Relaxed structures from a DFT study of interstitial O at the Si core of the Lomer edge dislocation in SiC (F-43m)

They can include metastable forms and reference structures, such as a clean host or a free molecule. Learned potentials proposed many of the starting structures, and made any amorphous part.

The defect in the dipole's cell (C280OSi280), relaxed in r2SCAN:
561
Lattice="15.3561 -15.482 -1.5404 15.3562 15.482 1.5401 0 0 12.3218" pbc="T T T"
Si 15.292 -13.819 0
C 13.899 -12.652 0
C 16.927 -12.721 0
Si 15.736 -9.394 0
Si 18.807 -9.433 0
Si 12.731 -9.317 0
Si 9.725 -9.205 0
C 14.269 -8.262 0
C 17.301 -8.298 0
C 20.411 -8.338 0
C 8.185 -8.192 0
C 11.266 -8.205 0
Si 6.651 -5.155 0.001
Si 9.726 -5.158 0
Si 12.74 -5.075 -0.001
Si 15.739 -4.995 -0.001
Si 18.822 -4.949 0
Si 21.967 -4.881 0
Si 25.12 -4.883 0
C 8.189 -4.171 0.001
C 11.203 -4.062 -0.001
C 5.182 -4.048 0.003
C 14.177 -3.918 -0.003
C 17.222 -3.865 -0.001
C 20.343 -3.793 0
C 26.746 -3.794 0
C 23.545 -3.696 0
Si 7.058 -1.005 0.004
Si 9.373 -1.044 -0.005
Si 4.17 -0.671 0.001
Si 12.268 -0.73 -0.021
Si 1.116 -0.583 0
Si 15.282 -0.597 -0.001
Si 18.37 -0.521 0
Si 28.727 -0.517 0
Si 21.557 -0.366 0
Si 25.536 -0.365 0
C 15.056 -14.907 1.54
Si 14.062 -11.563 1.54
Si 17.099 -11.628 1.541
C 15.648 -10.485 1.541
C 18.728 -10.545 1.544
C 12.669 -10.372 1.541
Si 8.186 -7.179 1.541
Si 11.27 -7.184 1.541
Si 14.285 -7.196 1.541
Si 17.32 -7.191 1.542
Si 20.425 -7.195 1.543
Si 23.538 -7.209 1.541
C 6.64 -6.171 1.54
C 9.733 -6.173 1.541
C 12.778 -6.119 1.541
C 15.788 -6.084 1.541
C 18.863 -6.072 1.541
C 21.986 -6.036 1.541
Si 8.193 -3.165 1.54
Si 5.261 -2.999 1.54
Si 11.14 -3.022 1.54
Si 14.065 -2.841 1.54
Si 17.111 -2.766 1.54
Si 20.264 -2.669 1.54
Si 26.83 -2.669 1.54
Si 23.546 -2.539 1.54
C 9.619 -2.051 1.54
C 6.787 -2.025 1.54
C 3.928 -1.753 1.54
C 12.485 -1.787 1.54
C 15.488 -1.684 1.54
C 18.573 -1.617 1.54
C 28.524 -1.614 1.54
C 21.778 -1.483 1.54
C 25.315 -1.482 1.54
Si 10.429 1.255 1.54
Si 6.088 1.495 1.54
Si 2.997 1.607 1.54
O 8.82 1.56 1.539
Si 13.396 1.57 1.54
Si 16.443 1.654 1.54
Si 19.449 1.756 1.54
Si 27.639 1.758 1.54
Si 22.256 2.085 1.54
Si 24.83 2.086 1.54
C 7.796 2.573 1.54
C 11.67 2.625 1.54
C 4.666 2.682 1.54
C 14.797 2.751 1.54
C 17.83 2.829 1.54
C 20.705 3.049 1.54
C 26.38 3.049 1.54
C 23.543 3.323 1.54
Si 9.738 5.938 1.54
Si 6.589 5.973 1.54
Si 12.899 6.033 1.54
Si 15.985 6.085 1.54
Si 18.994 6.165 1.54
Si 22.001 6.277 1.54
C 8.175 7.11 1.54
C 11.291 7.12 1.54
C 14.415 7.173 1.54
C 17.455 7.219 1.54
C 20.46 7.278 1.541
Si 19 10.418 1.541
Si 12.909 10.53 1.54
Si 15.999 10.493 1.54
C 14.514 11.62 1.54
C 17.566 11.578 1.54
Si 15.305 -13.821 3.08
C 13.909 -12.652 3.081
C 16.957 -12.723 3.08
Si 15.739 -9.395 3.082
Si 18.813 -9.433 3.085
Si 12.732 -9.317 3.081
Si 9.726 -9.205 3.081
C 14.271 -8.263 3.081
C 17.304 -8.299 3.083
C 20.415 -8.338 3.088
C 8.185 -8.192 3.081
C 11.267 -8.205 3.081
Si 6.651 -5.155 3.08
Si 9.726 -5.158 3.08
Si 12.74 -5.075 3.082
Si 15.739 -4.995 3.082
Si 18.823 -4.948 3.082
Si 21.968 -4.881 3.082
Si 25.121 -4.883 3.081
C 8.189 -4.171 3.08
C 11.203 -4.062 3.082
C 5.182 -4.048 3.078
C 14.178 -3.918 3.084
C 17.223 -3.865 3.082
C 20.344 -3.793 3.081
C 26.747 -3.794 3.081
C 23.545 -3.695 3.081
Si 7.058 -1.005 3.077
Si 9.373 -1.044 3.086
Si 4.17 -0.671 3.08
Si 12.268 -0.73 3.102
Si 1.116 -0.583 3.081
Si 15.281 -0.597 3.082
Si 18.37 -0.52 3.081
Si 28.727 -0.517 3.081
Si 21.557 -0.366 3.081
Si 25.536 -0.365 3.081
C 10.623 0.286 3.113
C 5.879 0.392 3.074
C 2.783 0.516 3.08
C 13.626 0.49 3.083
C 16.689 0.568 3.081
C 19.773 0.67 3.081
C 27.321 0.671 3.081
C 22.727 1.068 3.081
C 24.362 1.068 3.081
Si 8.079 3.647 3.113
Si 11.471 3.738 3.077
Si 4.857 3.778 3.086
Si 14.616 3.844 3.08
Si 17.663 3.917 3.08
Si 20.61 4.101 3.081
Si 26.473 4.101 3.08
Si 23.542 4.288 3.081
C 6.534 4.832 3.095
C 9.755 4.763 3.071
C 12.967 4.912 3.078
C 16.07 4.992 3.081
C 19.055 5.109 3.081
C 22.013 5.271 3.081
C 25.07 5.272 3.081
Si 11.292 8.272 3.08
Si 14.405 8.286 3.08
Si 17.445 8.289 3.081
Si 20.459 8.299 3.081
C 9.74 9.442 3.08
C 12.861 9.402 3.08
C 15.942 9.399 3.081
C 18.954 9.369 3.081
Si 14.632 12.722 3.081
Si 17.69 12.664 3.08
C 16.262 13.811 3.081
C 15.062 -14.906 4.621
Si 14.068 -11.564 4.621
Si 17.116 -11.63 4.621
C 18.752 -10.557 4.621
C 15.659 -10.488 4.621
C 12.673 -10.373 4.621
Si 8.186 -7.179 4.621
Si 11.27 -7.185 4.621
Si 14.286 -7.197 4.622
Si 17.323 -7.191 4.623
Si 20.428 -7.197 4.625
Si 23.542 -7.211 4.622
C 6.64 -6.171 4.62
C 9.733 -6.173 4.621
C 12.778 -6.12 4.622
C 15.789 -6.085 4.623
C 18.865 -6.072 4.624
C 21.988 -6.037 4.622
Si 8.19 -3.167 4.619
Si 5.257 -3.003 4.618
Si 11.136 -3.026 4.625
Si 14.062 -2.841 4.629
Si 17.107 -2.764 4.622
Si 20.263 -2.668 4.621
Si 26.83 -2.669 4.621
Si 23.546 -2.539 4.621
C 9.617 -2.057 4.625
C 6.778 -2.031 4.613
C 3.928 -1.753 4.62
C 12.479 -1.791 4.637
C 15.482 -1.682 4.623
C 18.57 -1.616 4.621
C 28.525 -1.614 4.621
C 21.777 -1.482 4.621
C 25.315 -1.482 4.621
Si 6.222 1.445 4.615
Si 10.193 1.403 4.603
Si 3.035 1.599 4.62
Si 13.351 1.581 4.617
Si 16.43 1.656 4.62
Si 19.445 1.756 4.62
Si 27.644 1.758 4.621
Si 22.256 2.085 4.621
Si 24.831 2.085 4.621
C 8.159 2.412 4.6
C 11.613 2.645 4.618
C 4.762 2.663 4.62
C 14.774 2.752 4.62
C 17.822 2.828 4.621
C 20.703 3.049 4.621
C 26.384 3.049 4.621
C 23.543 3.322 4.621
Si 9.745 5.935 4.618
Si 6.594 5.968 4.633
Si 12.902 6.033 4.619
Si 15.985 6.084 4.621
Si 18.995 6.165 4.621
Si 22.001 6.277 4.621
C 8.18 7.108 4.621
C 11.294 7.119 4.618
C 14.416 7.173 4.62
C 17.455 7.219 4.621
C 20.46 7.278 4.621
Si 19 10.418 4.62
Si 12.909 10.53 4.621
Si 15.999 10.493 4.621
C 14.514 11.62 4.621
C 17.566 11.578 4.621
Si 15.309 -13.82 6.161
C 13.912 -12.652 6.161
C 16.963 -12.724 6.161
Si 15.744 -9.397 6.161
Si 18.823 -9.44 6.161
Si 12.734 -9.318 6.161
Si 9.726 -9.206 6.161
C 20.428 -8.351 6.161
C 14.274 -8.265 6.161
C 17.311 -8.304 6.161
C 8.185 -8.192 6.161
C 11.267 -8.206 6.161
Si 6.649 -5.156 6.161
Si 9.724 -5.159 6.161
Si 12.738 -5.077 6.163
Si 15.737 -4.995 6.163
Si 18.821 -4.947 6.162
Si 21.968 -4.88 6.161
Si 25.121 -4.883 6.161
C 8.186 -4.171 6.16
C 11.201 -4.065 6.164
C 5.18 -4.049 6.159
C 14.175 -3.919 6.166
C 17.22 -3.863 6.162
C 20.343 -3.792 6.161
C 26.747 -3.794 6.161
C 23.545 -3.695 6.161
Si 7.042 -1.029 6.158
Si 9.344 -1.044 6.16
Si 4.175 -0.672 6.16
Si 12.214 -0.693 6.162
Si 1.121 -0.583 6.161
Si 15.261 -0.592 6.161
Si 18.362 -0.519 6.161
Si 28.729 -0.517 6.161
Si 21.554 -0.366 6.161
Si 25.536 -0.366 6.161
C 5.894 0.384 6.158
C 10.491 0.367 6.161
C 2.793 0.517 6.161
C 13.587 0.505 6.161
C 16.672 0.571 6.161
C 19.766 0.671 6.161
C 27.323 0.672 6.161
C 22.726 1.068 6.161
C 24.362 1.068 6.161
Si 8.183 3.57 6.156
Si 4.898 3.765 6.162
Si 11.471 3.753 6.16
Si 14.613 3.846 6.161
Si 17.661 3.917 6.161
Si 20.61 4.101 6.161
Si 26.475 4.101 6.161
Si 23.542 4.288 6.161
C 6.588 4.786 6.16
C 9.777 4.773 6.158
C 12.973 4.915 6.16
C 16.069 4.991 6.161
C 19.055 5.109 6.161
C 22.013 5.271 6.161
C 25.072 5.271 6.161
Si 11.294 8.271 6.16
Si 14.406 8.286 6.161
Si 17.446 8.289 6.161
Si 20.459 8.3 6.161
C 9.742 9.442 6.161
C 12.862 9.402 6.16
C 15.942 9.399 6.161
C 18.955 9.369 6.16
Si 14.632 12.722 6.161
Si 17.689 12.663 6.161
C 16.262 13.811 6.161
C 15.062 -14.906 7.701
Si 14.068 -11.564 7.701
Si 17.116 -11.631 7.701
C 18.752 -10.557 7.701
C 15.659 -10.488 7.701
C 12.673 -10.373 7.701
Si 8.185 -7.18 7.701
Si 11.269 -7.186 7.701
Si 14.286 -7.198 7.701
Si 17.323 -7.193 7.699
Si 20.428 -7.197 7.697
Si 23.542 -7.211 7.7
C 6.639 -6.171 7.701
C 9.731 -6.174 7.701
C 12.778 -6.123 7.701
C 15.79 -6.088 7.7
C 18.865 -6.072 7.699
C 21.988 -6.037 7.7
Si 8.187 -3.169 7.701
Si 5.253 -3.008 7.701
Si 11.128 -3.022 7.701
Si 14.05 -2.832 7.701
Si 17.102 -2.762 7.701
Si 20.26 -2.668 7.701
Si 26.83 -2.669 7.701
Si 23.546 -2.539 7.701
C 9.609 -2.05 7.701
C 6.774 -2.038 7.701
C 3.928 -1.753 7.701
C 12.454 -1.769 7.701
C 15.472 -1.677 7.701
C 18.565 -1.615 7.701
C 28.525 -1.613 7.701
C 21.775 -1.482 7.701
C 25.316 -1.482 7.701
Si 6.229 1.438 7.701
Si 10.149 1.426 7.701
Si 3.042 1.599 7.701
Si 13.335 1.589 7.701
Si 16.424 1.657 7.701
Si 19.442 1.757 7.701
Si 27.646 1.758 7.701
Si 22.255 2.085 7.701
Si 24.832 2.085 7.701
C 8.18 2.406 7.701
C 11.6 2.648 7.701
C 4.773 2.658 7.701
C 14.767 2.752 7.701
C 17.818 2.828 7.701
C 20.702 3.048 7.701
C 26.384 3.049 7.701
C 23.543 3.322 7.701
Si 6.617 5.944 7.701
Si 9.751 5.937 7.701
Si 12.904 6.034 7.701
Si 15.986 6.084 7.701
Si 18.995 6.164 7.701
Si 22.001 6.277 7.701
C 8.186 7.105 7.701
C 11.298 7.121 7.701
C 14.417 7.174 7.701
C 17.456 7.219 7.701
C 20.46 7.278 7.701
Si 18.999 10.417 7.7
Si 12.909 10.529 7.701
Si 15.999 10.493 7.701
C 14.514 11.619 7.701
C 17.566 11.578 7.701
Si 15.305 -13.821 9.242
C 13.909 -12.652 9.241
C 16.957 -12.723 9.241
Si 15.739 -9.395 9.24
Si 18.813 -9.434 9.237
Si 12.732 -9.318 9.241
Si 9.725 -9.205 9.241
C 14.271 -8.264 9.241
C 17.304 -8.3 9.239
C 20.415 -8.338 9.234
C 8.185 -8.192 9.242
C 11.266 -8.205 9.241
Si 6.648 -5.156 9.242
Si 9.724 -5.159 9.241
Si 12.738 -5.077 9.239
Si 15.737 -4.996 9.238
Si 18.822 -4.948 9.239
Si 21.967 -4.881 9.24
Si 25.12 -4.883 9.241
C 8.186 -4.171 9.242
C 11.201 -4.066 9.238
C 5.18 -4.049 9.244
C 14.175 -3.919 9.236
C 17.22 -3.864 9.24
C 20.342 -3.793 9.24
C 26.746 -3.794 9.241
C 23.545 -3.695 9.241
Si 7.042 -1.029 9.244
Si 9.344 -1.044 9.243
Si 4.175 -0.672 9.242
Si 12.214 -0.693 9.24
Si 1.121 -0.583 9.242
Si 15.262 -0.592 9.242
Si 18.362 -0.519 9.241
Si 28.729 -0.517 9.241
Si 21.554 -0.366 9.241
Si 25.536 -0.366 9.241
C 5.894 0.384 9.244
C 10.491 0.367 9.241
C 2.793 0.517 9.242
C 13.587 0.505 9.241
C 16.672 0.571 9.241
C 19.766 0.671 9.241
C 27.323 0.672 9.241
C 22.726 1.068 9.241
C 24.362 1.068 9.241
Si 8.183 3.57 9.247
Si 4.898 3.765 9.241
Si 11.471 3.753 9.243
Si 14.613 3.846 9.242
Si 17.661 3.917 9.242
Si 20.61 4.101 9.241
Si 26.475 4.101 9.241
Si 23.542 4.288 9.241
C 6.588 4.786 9.242
C 9.777 4.773 9.244
C 12.973 4.915 9.242
C 16.069 4.991 9.241
C 19.055 5.109 9.241
C 22.013 5.271 9.241
C 25.071 5.271 9.241
Si 11.294 8.271 9.242
Si 14.406 8.286 9.242
Si 17.445 8.289 9.241
Si 20.459 8.299 9.241
C 9.742 9.442 9.242
C 12.862 9.402 9.242
C 15.942 9.399 9.242
C 18.954 9.369 9.241
Si 14.633 12.722 9.242
Si 17.69 12.663 9.242
C 16.263 13.812 9.241
C 15.056 -14.907 10.782
Si 14.062 -11.563 10.782
Si 17.099 -11.629 10.781
C 15.648 -10.485 10.781
C 18.728 -10.545 10.778
C 12.669 -10.372 10.782
Si 8.185 -7.179 10.782
Si 11.269 -7.185 10.781
Si 14.285 -7.196 10.781
Si 17.32 -7.191 10.78
Si 20.425 -7.195 10.778
Si 23.538 -7.209 10.781
C 6.64 -6.171 10.782
C 9.732 -6.173 10.782
C 12.777 -6.12 10.781
C 15.788 -6.085 10.78
C 18.863 -6.072 10.78
C 21.985 -6.036 10.781
Si 8.19 -3.167 10.783
Si 5.257 -3.003 10.785
Si 11.136 -3.027 10.777
Si 14.062 -2.842 10.774
Si 17.107 -2.765 10.78
Si 20.262 -2.669 10.781
Si 26.83 -2.669 10.781
Si 23.545 -2.539 10.781
C 9.617 -2.057 10.777
C 6.778 -2.031 10.79
C 3.928 -1.753 10.783
C 12.479 -1.791 10.766
C 15.482 -1.682 10.779
C 18.57 -1.616 10.781
C 28.525 -1.614 10.781
C 21.777 -1.482 10.781
C 25.315 -1.482 10.781
Si 6.222 1.445 10.788
Si 10.193 1.403 10.8
Si 3.035 1.599 10.782
Si 13.351 1.581 10.785
Si 16.43 1.656 10.783
Si 19.445 1.756 10.782
Si 27.644 1.758 10.782
Si 22.255 2.085 10.782
Si 24.831 2.085 10.782
C 8.159 2.412 10.803
C 11.613 2.645 10.784
C 4.762 2.662 10.783
C 14.774 2.752 10.782
C 17.822 2.828 10.782
C 20.703 3.049 10.782
C 26.383 3.049 10.781
C 23.543 3.322 10.782
Si 9.745 5.935 10.784
Si 6.594 5.968 10.77
Si 12.902 6.033 10.783
Si 15.985 6.085 10.782
Si 18.995 6.165 10.782
Si 22.001 6.277 10.782
C 8.18 7.108 10.781
C 11.294 7.119 10.784
C 14.416 7.173 10.782
C 17.455 7.219 10.782
C 20.46 7.278 10.782
Si 18.999 10.417 10.783
Si 12.909 10.53 10.782
Si 15.999 10.493 10.782
C 14.514 11.62 10.782
C 17.566 11.578 10.782
C 10.623 0.286 12.289
C 5.879 0.392 12.329
C 2.783 0.516 12.323
C 13.626 0.49 12.319
C 16.689 0.568 12.321
C 19.773 0.67 12.322
C 27.321 0.671 12.322
C 22.727 1.068 12.322
C 24.362 1.068 12.322
Si 8.079 3.647 12.29
Si 11.471 3.738 12.325
Si 4.857 3.778 12.317
Si 14.616 3.844 12.323
Si 17.663 3.917 12.322
Si 20.61 4.101 12.322
Si 26.472 4.101 12.322
Si 23.542 4.288 12.322
C 6.534 4.832 12.308
C 9.755 4.763 12.332
C 12.967 4.912 12.324
C 16.07 4.992 12.322
C 19.055 5.109 12.322
C 22.012 5.271 12.322
C 25.07 5.271 12.322
Si 11.292 8.272 12.323
Si 14.405 8.286 12.322
Si 17.445 8.289 12.322
Si 20.459 8.3 12.322
C 9.74 9.442 12.322
C 12.861 9.402 12.322
C 15.942 9.399 12.322
C 18.954 9.369 12.323
Si 14.632 12.722 12.322
Si 17.689 12.663 12.322
C 16.262 13.811 12.322
